First-principles data

Ca2In6Sn (P-3m1) / DFT-r2SCAN / occupation n_5s per In atom 1.2 / indium 5s band centre (filled states only, Fermi level at zero) -5.32 eV / occupation n_5p per In atom 2.2 / indium 5p band centre (filled states only, Fermi level at zero) -3.04 eV / occupation n_5s per Sn atom 1.4 / tin 5s band centre (filled states only, Fermi level at zero) -7.41 eV
Y2NiZnC (P4/mmm) / DFT-r2SCAN / occupation n_4d per Y atom 2.3 / yttrium 4d band centre (filled states only, Fermi level at zero) -2.36 eV / occupation n_3d per Ni atom 8.7 / nickel 3d band centre (filled states only, Fermi level at zero) -2.61 eV / occupation n_3d per Zn atom 9.9 / zinc 3d band centre (filled states only, Fermi level at zero) -7.46 eV
RuCuGa2 (P4/mmm) / DFT-r2SCAN / occupation n_4d per Ru atom 7.5 / ruthenium 4d band centre (filled states only, Fermi level at zero) -2.51 eV / occupation n_3d per Cu atom 9.7 / copper 3d band centre (filled states only, Fermi level at zero) -3.64 eV / occupation n_4s per Ga atom 1.0 / gallium 4s band centre (filled states only, Fermi level at zero) -7.56 eV
Pd5PtSb2 (Pbam) / DFT-r2SCAN / occupation n_5p per Sb atom 3.1 / antimony 5p band centre (filled states only, Fermi level at zero) -5.18 eV
AcCrTeO6 (P312) / r²SCAN+U / occupation n_5s per Te atom 0.7 / band center ε_5s − E_VBM of occupied Te states -9.68 eV / occupation n_5p per Te atom 1.2 / band center ε_5p − E_VBM of occupied Te states -5.98 eV / occupation n_2p per O atom 4.9 / band center ε_2p − E_VBM of occupied O states -3.08 eV
ordered SrIn0.5Ga0.5 (P21/m) / DFT-r2SCAN / occupation n_4p per Ga atom 2.8 / gallium 4p band centre (filled states only, Fermi level at zero) -1.42 eV
LaMgSn6 (P4/mmm) / DFT-r2SCAN / occupation n_5d per La atom 2.3 / lanthanum 5d band centre (filled states only, Fermi level at zero) -2.48 eV / occupation n_4f per La atom 0.2 / lanthanum 4f band centre (filled states only, Fermi level at zero) -1.27 eV / occupation n_5s per Sn atom 1.6 / tin 5s band centre (filled states only, Fermi level at zero) -6.85 eV
ordered ScGa0.5Al1.5 (Fmmm) / DFT-r2SCAN / occupation n_3p per Al atom 2.3 / aluminum 3p band centre (filled states only, Fermi level at zero) -3.34 eV
GdCo2Ge2 (I4/mmm) / DFT-r2SCAN / occupation n_4s per Ge atom 1.3 / germanium 4s band centre (filled states only, Fermi level at zero) -9.49 eV / occupation n_4p per Ge atom 3.0 / germanium 4p band centre (filled states only, Fermi level at zero) -3.65 eV
Ti3Co4In (P4/mmm) / DFT-r2SCAN / occupation n_3d per Ti atom 2.9 / titanium 3d band centre (filled states only, Fermi level at zero) -2.27 eV / occupation n_3d per Co atom 7.8 / cobalt 3d band centre (filled states only, Fermi level at zero) -2.30 eV / occupation n_5s per In atom 1.2 / indium 5s band centre (filled states only, Fermi level at zero) -6.88 eV
Sc5Re8Si12 (Amm2) / DFT-r2SCAN / occupation n_3d per Sc atom 2.0 / scandium 3d band centre (filled states only, Fermi level at zero) -2.68 eV / occupation n_5d per Re atom 6.3 / rhenium 5d band centre (filled states only, Fermi level at zero) -3.06 eV / occupation n_3p per Si atom 2.8 / silicon 3p band centre (filled states only, Fermi level at zero) -4.40 eV
HgS2O7 (P21/c) / DFT-r2SCAN / occupation n_5d per Hg atom 9.9 / band center ε_5d − E_VBM of occupied Hg states -4.25 eV / occupation n_3p per S atom 1.3 / band center ε_3p − E_VBM of occupied S states -6.48 eV / occupation n_2p per O atom 4.9 / band center ε_2p − E_VBM of occupied O states -3.15 eV
Zr3Rh2AuAl3 (P-62m) / DFT-r2SCAN / occupation n_3p per Al atom 2.4 / aluminum 3p band centre (filled states only, Fermi level at zero) -3.07 eV
BaLaNiO4 (I4mm) / r²SCAN+U / occupation n_3d per Ni atom 8.1 / nickel 3d band centre (filled states only, Fermi level at zero) -3.77 eV / occupation n_2p per O atom 5.0 / oxygen 2p band centre (filled states only, Fermi level at zero) -2.40 eV
La5CoRe3O16 (P-1) / r²SCAN+U / occupation n_5d per La atom 1.1 / band center ε_5d − E_VBM of occupied La states -5.01 eV / occupation n_4f per La atom 0.2 / band center ε_4f − E_VBM of occupied La states -3.94 eV / occupation n_3d per Co atom 7.2 / band center ε_3d − E_VBM of occupied Co states -4.02 eV
C8H6O2N2S4 (P-1) / r²SCAN+rVV10 / occupation n_2p per C atom 2.5 / band center ε_2p − E_VBM of occupied C states -5.98 eV / occupation n_1s per H atom 0.6 / band center ε_1s − E_VBM of occupied H states -5.60 eV / occupation n_2p per O atom 4.6 / band center ε_2p − E_VBM of occupied O states -4.07 eV
C6H13FO5 (P21) / r²SCAN+rVV10 / occupation n_2p per C atom 2.6 / band center ε_2p − E_VBM of occupied C states -5.17 eV / occupation n_1s per H atom 0.6 / band center ε_1s − E_VBM of occupied H states -5.37 eV / occupation n_2p per O atom 4.8 / band center ε_2p − E_VBM of occupied O states -3.61 eV
C5H5NO3SZn (P21/c) / r²SCAN+rVV10 / occupation n_2p per N atom 3.7 / band center ε_2p − E_VBM of occupied N states -5.11 eV / occupation n_1s per H atom 0.7 / band center ε_1s − E_VBM of occupied H states -6.32 eV / occupation n_3d per Zn atom 9.9 / band center ε_3d − E_VBM of occupied Zn states -4.89 eV
Ca3O2(AsO4) (Cmc21) / DFT-r2SCAN / occupation n_4s per As atom 0.5 / band center ε_4s − E_VBM of occupied As states -8.55 eV / occupation n_4p per As atom 1.2 / band center ε_4p − E_VBM of occupied As states -5.07 eV / occupation n_2p per O atom 5.1 / band center ε_2p − E_VBM of occupied O states -2.16 eV
V6PtGe (Pm-3) / DFT-r2SCAN / occupation n_4p per Ge atom 3.3 / germanium 4p band centre (filled states only, Fermi level at zero) -3.93 eV
SrAg2GaAl (P4/nmm) / DFT-r2SCAN / occupation n_4d per Ag atom 9.8 / silver 4d band centre (filled states only, Fermi level at zero) -5.37 eV / occupation n_4s per Ga atom 1.4 / gallium 4s band centre (filled states only, Fermi level at zero) -5.96 eV / occupation n_4p per Ga atom 2.4 / gallium 4p band centre (filled states only, Fermi level at zero) -2.45 eV
DyRu4B4 (I41/acd) / DFT-r2SCAN / occupation n_5d per Dy atom 2.0 / dysprosium 5d band centre (filled states only, Fermi level at zero) -2.97 eV / occupation n_4d per Ru atom 7.2 / ruthenium 4d band centre (filled states only, Fermi level at zero) -2.83 eV / occupation n_2p per B atom 2.4 / boron 2p band centre (filled states only, Fermi level at zero) -4.24 eV
C6H14O5 (P21) / r²SCAN+rVV10 / occupation n_2p per C atom 2.7 / band center ε_2p − E_VBM of occupied C states -4.80 eV / occupation n_1s per H atom 0.6 / band center ε_1s − E_VBM of occupied H states -5.09 eV / occupation n_2p per O atom 4.7 / band center ε_2p − E_VBM of occupied O states -3.56 eV
kuksite (Pb3Zn3(TeO6)(PO4)2) / DFT-r2SCAN / occupation n_2p per O atom 5.1 / band center ε_2p − E_VBM of occupied O states -2.60 eV
Sr2MnReN4 (Pmmn) / DFT-r2SCAN / occupation n_3d per Mn atom 5.3 / manganese 3d band centre (filled states only, Fermi level at zero) -3.76 eV / occupation n_5d per Re atom 4.5 / rhenium 5d band centre (filled states only, Fermi level at zero) -6.24 eV / occupation n_2p per N atom 4.3 / nitrogen 2p band centre (filled states only, Fermi level at zero) -4.90 eV
Gd2NCl3 (Pbcn) / DFT-r2SCAN / occupation n_3p per Cl atom 5.4 / band center ε_3p − E_VBM of occupied Cl states -2.79 eV
Tl2SrUS4 (P2/m) / r²SCAN+rVV10 / occupation n_3p per S atom 4.7 / band center ε_3p − E_VBM of occupied S states -2.81 eV
KCdVCl6 (Cc) / r²SCAN+U+rVV10 / occupation n_3p per K atom 6.0 / band center ε_3p − E_VBM of occupied K states -11.85 eV / occupation n_4d per Cd atom 10 / band center ε_4d − E_VBM of occupied Cd states -7.07 eV / occupation n_3d per V atom 3.3 / band center ε_3d − E_VBM of occupied V states -1.74 eV
VNi4Al3 (P4/mmm) / DFT-r2SCAN / occupation n_3d per V atom 3.9 / vanadium 3d band centre (filled states only, Fermi level at zero) -2.46 eV / occupation n_3d per Ni atom 8.9 / nickel 3d band centre (filled states only, Fermi level at zero) -2.46 eV / occupation n_3p per Al atom 2.5 / aluminum 3p band centre (filled states only, Fermi level at zero) -4.28 eV
Sc2InS (R3m) / DFT-r2SCAN / occupation n_3p per S atom 4.7 / sulfur 3p band centre (filled states only, Fermi level at zero) -5.41 eV
La6Ag3N2 (I4/mmm) / DFT-r2SCAN / occupation n_2p per N atom 3.8 / nitrogen 2p band centre (filled states only, Fermi level at zero) -3.16 eV
Cu4HfTe4 (I-42m) / r²SCAN+rVV10 / occupation n_5p per Te atom 4.6 / band center ε_5p − E_VBM of occupied Te states -3.28 eV